First-principles data

cesium sodium tin bromide CsNaSnBr4 (No. 11) by r2SCAN+rVV10 => formation energy per atom -1.39 eV/atom
potassium calcium neptunium oxide K2Ca2NpO6 (No. 12) by DFT-r2SCAN => formation energy per atom -2.88 eV/atom
Ag4SF2 (P21/m) by DFT-r2SCAN => formation energy per atom -0.69 eV/atom
yttrium vanadium germanide YV6Ge6 (No. 71) by DFT-r2SCAN => formation energy per atom -0.46 eV/atom
Ag2 Li1 P1 S4 (No. 82) by DFT-r2SCAN => formation energy per atom -0.53 eV/atom
C10H8F3LiN4O (P-1) by r2SCAN+rVV10 => formation energy per atom -0.39 eV/atom
Cs2K12Se7 (P-6) by r2SCAN+rVV10 => formation energy per atom -1.29 eV/atom
BaPu2O4 (Fd-3m) by r2SCAN+U => formation energy per atom -3.34 eV/atom